Crystal  Space group  Case  Method  Remark  Result
orthorhombic Hf0.5Zr0.5O2(100) on amorphous SiO2  -  O vacancy with added F (charge +1; 0.7 Å into the orthorhombic Hf0.5Zr0.5O2 from the interface; nearest its centre are F at 0.0 Å, Zr at 2.1 Å and Hf at 2.2 Å) in a stack  PBEsol on HSE06 geometries  atoms' shifts narrowly missed their lab check; one small model of the interface; the alloy is an ordered stand-in  defect-induced O 1s core-level binding energy shift (initial-state approximation, mean of 2 atoms at 3.1 Å from the defect centre) 0.29 eV; initial-state contribution to the defect-induced Hf 4f binding-energy shift of an atom 3.1 Å from the defect's center 0.21 eV
hydrogen-passivated (2×1) reconstruction of the germanium (001) surface, outside the reaction site  -  reaction SiH3Cl(g) → SiH3* + Cl* (dissociative adsorption; SiH3 goes to the Ge atom and Cl to the Sn atom) at the two atoms of one dimer (bare Ge and bare Sn), surface cell area 2.56 nm²  r2SCAN+rVV10  -  R(Si-Ge) in the transition-state geometry, new bond 2.77 Å; R(Cl-Sn) in the transition-state geometry, new bond 2.62 Å; transition-state interatomic distance of the Si–Cl bond broken in the reaction 2.34 Å; lower bound on the TS imaginary frequency 176 cm⁻¹
gallium nitride  -  F_i-As_N pair, charge 0, spin 1/2, about Cs symmetry, nucleus: Ga with 3 N at 1.93 to 1.94 Å and 1 As at 2.30 Å, 2.3 Å from the atom with the most spin, mean of 2 alike  DD-PBE0 on HSE06 geometries  this charge is never the stable one  ⁶⁹Ga quadrupole coupling constant 12.4 MHz; net spin within the atom's Voronoi cell 0.006 electrons
Si(100)-2×1 saturated with one OH and one H per dimer (OH groups aligned on one side of the row)  -  band of the bend of SiH bonded to three Si (4 modes per cell) at the reacting site after the step O-H* + O-MoO2Cl* → (O)2MoO2* + HCl (earlier: MoO2Cl2 binds at O-H and loses Cl as HCl), 1.2 nm² supercell  PBEsol  not checked against measurements; the product may have lower forms; rough, from few k-points  integrated IR absorption intensity per cell, summed over both in-plane polarisations 1100 km/mol
alpha-alumina  -  Ni_i, total magnetization (μB): 1 for q = +1, 0 for q = 0  HSE06  one vibration describes it poorly; such barriers missed their lab check, and real ones can be far lower  classical e⁻ capture barrier (CCD curve crossing, q_initial = +1) 0.01 eV; Eb (Marcus), electron capture, q = +1 0.01 eV; hole capture barrier from Marcus theory (initial charge state 0) 1.87 eV
HNMe2 adsorbed on GaAs(100)-(2×2), ending in As-S pairs  -  molecularly adsorbed at 0.78 per nm²  r2SCAN+rVV10  -  deformation energy of the substrate 0.57 eV; adsorbate contribution to the deformation energy 0.04 eV; interaction energy between the deformed adsorbate and the deformed surface -1.67 eV; ΔEc,nl on adsorption (nonlocal dispersion term) -0.32 eV
OH-terminated m-HfO2(-111) (terminal OH: 2.3 nm⁻², bridging OH: 2.3 nm⁻²)  -  Cl atom (bonded to Sn, and to Hf of the surface; Cl-Sn 2.57 Å, Cl-surface Hf 2.64 Å) of intact adsorbed SnCl4, adsorbed at an areal density of 0.76/nm²  r2SCAN ΔSCF on r2SCAN+rVV10 geometries  not checked against measurements; a bond of the surface opens  Cl 2p3/2 core-electron binding energy shift (ΔCEBE) relative to Cl bound to Sn in an isolated SnCl4 molecule -2.24 eV; initial-state term of ΔEB(Cl 2p3/2) relative to Cl attached to Sn in SnCl4 gas -0.89 eV; final-state contribution to the Cl 2p3/2 core-level shift relative to Cl bonded to Sn in gas-phase SnCl4 -1.35 eV
single Pd atom on freestanding 1H-MoSe2 monolayer with two adjacent Se column vacancies (four Se atoms missing)  -  -  rev-vdW-DF2 on r2SCAN+rVV10 geometries  not checked against measurements; leaving the opening costs more  trans-sheet penetration energy barrier measured from the deepest adsorption or binding site 0.48 eV
Pd diffusion along the coincidence interface of Ru(0001) with Ti-terminated TiN(111)  -  matched at 16:13 surface cells, rotated by 13.9°, TiN strained by 0.3% and 0.3%  RPBE  the same calculation in r2SCAN missed its lab check; an idealized interface  diffusion activation energy along [2-1-10], including any defect formation 3.66 eV; diffusion activation energy along [01-10], including any defect formation 3.66 eV; change in diffusion activation energy from bulk to boundary (direction of lowest activation energy) -0.97 eV; minimum Qgb plus segregation energy, relative to lattice diffusion -1.54 eV
hydroxylated monoclinic ZrO2 (001) facet with 7.5 μ-OH groups per nm²  -  C atom (in C9H24N3Zr; bonded to 3 H and N; one of 3 alike) of the adsorbed product of the step O-H* + Zr(NEtMe)4 → O-Zr(NEtMe)3* + HNEtMe, adsorbed at an areal density of 0.93/nm²  PBEsol ΔSCF on r2SCAN+rVV10 geometries  its lab check passed, but had no case like this; the product may have lower forms  C 1s core ionization energy (relative to the vacuum level of the surface with no adsorbate, calibrated using one experimental peak) 290.11 eV
InAl3P4  P-43m, cubic  Pb_Al, atomically ordered alloy  DD-RSH-CAM  -  nearest-neighbor Pb-P distance (charge state +1) 2.57 Å; off-center displacement of Pb (charge state +1) 0.00 Å; nearest-neighbor Pb-P distance (charge state -1) 2.75 Å; off-center displacement of Pb (charge state -1) 0.17 Å
interstitial H in non-crystalline Sn-Zn oxide of metal ratio Sn:Zn = 1:1  -  -  HSE06  a learned potential made the glass; not checked against measurements; the RPA puts such levels lower in energy; some of its traps are shallow in r2SCAN, and may ionise in a larger cell  std. dev. over samples of the +1/-1 transition energy level, most stable site for each charge 0.23 eV